Simulation summary

Compound; Symmetry; Case; Theory; Remark; Result
rhombohedral CNi3(10-10); -; 5.2 Å film; DFT-LDA; doubtful; DOS within ~0.2 eV of EF 0.645 states/eV per atom
beta-SrSi2; I41/amd; (110) surface, 4.7 Å film; PBE+D3; -; DOS within ~0.2 eV of EF 0.354 states/eV per atom
Ge2Ta; -; film, in (0001) orientation,, about 9 Å thick, with Si for the outermost Ge; GGA-PBE; -; vacuum work function 4.55 eV
Ga4Se3S; P3m1; Pb substituting for Ga (site 3 of 4), 6.25% Pb; PBE+D3; doubtful: the moment doesn't fit the electron count, so bands are partly filled on this k-mesh; calculated gap between the highest occupied and lowest unoccupied levels 0.000 eV
Al5Cu2Nb2Rh5; P4mm; -; GGA-PBEsol; -; DOS within ~0.4 eV of EF 0.445 states/eV per atom
Pd6Se5Te; R32; -; AM05; -; DOS within ~0.4 eV of EF 0.541 states/eV per atom
AsO6PbSb(11-20); P312; 5.2 Å film; vdW-DF; -; ionization potential (IP) 6.69 eV
ordered Hf0.75Ti0.25N; P-1; Zr_Hf (site 2 of 2), under +1.5% of biaxial strain in the (010) plane ({110} on the underlying cubic axes), 1 in 12; revPBE; doubtful: it includes the strain energy of another functional's geometry; energy of substitution -0.09 eV
CaSnF2I2; P4mm; sheet, 1 layer; rev-vdW-DF2; -; "average nearest-neighbor distance 2.708 angstrom; thickness t measured between outermost atomic centres 6.035 angstrom; lattice constant a 4.043 angstrom"
zinc-blende Sn0.5Ge0.5(110); -; 11.0 Å film, hydrogen-capped; GGA-PBE; -; ionization potential (IP) 4.48 eV
CrGeTe3; R-3; atomically thin sheet, 1 layer; LDA+U; -; EA 4.71 eV
C2Mg; I4/mmm; N_C, 1 in 16; PET-OMat-S (machine-learned potential); -; energy of substitution -1.29 eV